Within DFT (PBEsol), P21/c ZrO2 with 3.12% of the cations replaced by Ca and 3.12% by Mo (stress-free, one quasi-random Zr30CaMoO64 cell) (remark: not checked against measurements) is found to have an energy relative to the polar Pca21 phase of -46.8 meV per formula unit.